{"compound": "gas-phase insertion pathway from SiH2I2 + GeH2 to GeH3SiHI2", "method": "transition-state theory with Eckart tunneling on ωB97M-V//ωB97X-D3(BJ)", "remark": "this method missed its lab check on rates; part of the path wasn't followed, so the barrier may be higher; overstated, as the saddle lies below the reactants; may be far slower at low pressure", "common logarithm of the limiting high-pressure reaction probability per collision at 100 °C": -1.1, "common logarithm of the limiting high-pressure reaction probability per collision at 200 °C": -1.8, "common logarithm of the limiting high-pressure reaction probability per collision at 300 °C": -2.2, "common logarithm of the limiting high-pressure reaction probability per collision at 400 °C": -2.4}
{"compound": "amorphous phase of In-Ga-Zn-O with 1:3:6 cation stoichiometry", "system": "O atom (bonded to 1 In, 1 Ga and 2 Zn at 1.86 to 2.17 Å), quenched sample no. 6, free of defects", "method": "HSE06 on r2SCAN geometries", "remark": "such values missed their lab check; a learned potential made the glass", "electric quadrupole coupling constant C_Q of the O-17 nucleus [MHz]": 1.37}
{"compound": "amorphous GaF3", "system": "ligand transfer F* + Si(CH3)4 → CH3* + SiF(CH3)3, which hands CH3 to a top Ga atom (originally bonded to 5 F), 1.39 nm² cell", "method": "HSE06-D3(BJ)//r2SCAN+rVV10", "remark": "r2SCAN+rVV10 missed its lab check on barriers; one site of one small amorphous model", "intrinsic barrier from the adsorbed state [eV]": 1.07, "transition-state energy relative to the separated reactants [eV]": 0.49, "reverse reaction barrier with the products still adsorbed [eV]": 1.37}
{"compound": "2×1-reconstructed Si(100) slab with both atoms of every dimer singly H-terminated", "system": "Cl atom (in Cl4HMo; bonded to Mo; 2.3 Å above the adsorbate-free surface's top heavy atom; one of 3 alike) of reacted MoOCl4 (split into Cl4Mo (on H) and O (on Si)), adsorbed at an areal density of 0.85/nm²", "method": "HSE06 ΔSCF on r2SCAN+rVV10 geometries", "remark": "not checked against measurements; other products may be lower", "chemical shift ΔEb of the chlorine 2p3/2 binding energy relative to chlorine bonded to molybdenum in MoOCl4 vapour [eV]": -2.05}
{"compound": "amorphous InGaZnO4 (cooled at 3 K/ps)", "system": "O atom (bonded to 1 In, 1 Ga and 2 Zn; 3.58 Å from the defect) at interstitial H (charge -1; as H on metal; nearest metals Zn at 1.6 Å, Ga at 1.7 Å, Zn at 3.0 Å, Ga at 3.2 Å and In at 3.3 Å)", "method": "HSE06 on r2SCAN geometries", "remark": "such values missed their lab check; a learned potential made the glass; usually not the lowest form at this charge; the sign means little, as η is near 1", "electric quadrupole coupling constant C_Q of the O-17 nucleus [MHz]": 3.08}
{"compound": "amorphous TiO2", "system": "reaction Ti-O + CH3OH → Ti-OCH3 + H-O of one molecule with one Ti-O bond, at one 1.96 Å bond picked as typical, with the attacked Ti bonded to 6 O, and the leaving O to 3 Ti at angles of 99° and 102° to the bond, at the transition state", "method": "r2SCAN+rVV10", "remark": "a learned potential made the glass; other bonds change too; the attacked bond doesn't fully break", "attacked-Ti Bader charge [e]": 2.30, "partial charge (Bader) on the leaving O [e]": -1.30, "Bader charge on the O atom of the molecule [e]": -1.14, "Bader charge on the transferred H atom [e]": 0.66}
{"compound": "cubic AlOs", "space_group": "Pm-3m, #221", "system": "vacancy-mediated iridium diffusion, occupying the Os lattice site, associated with a missing Os atom", "method": "RPBE on r2SCAN geometries", "remark": "not checked against measurements", "Eb(solute–vacancy), with Eb > 0 for attraction [eV]": 0.09}
{"compound": "a-Ga-Zn-O (cation ratio Ga:Zn = 1:5)", "system": "Zn atom (with a share of the trapped electrons; neighbours O at 2.02, 2.03 and 2.24 Å; nearest metal Zn at 2.45 Å; 3.75 Å from the defect) at interstitial H (charge -1; as a hydroxyl; nearest metals Ga at 2.4 Å, Zn at 2.6 Å, Zn at 2.7 Å, Zn at 2.8 Å and Zn at 2.8 Å)", "method": "HSE06 ΔSCF on r2SCAN geometries", "remark": "not checked against measurements; a learned potential made the glass; metals trap two of the electrons, and in HSE06 such forms are almost never as stable as charge +1; includes a lasting rearrangement of the glass; without the cell's charged background, about 0.2 eV higher per unit of positive charge", "Zn 2p binding energy relative to the average for zinc in the defect-free film [eV]": -0.14}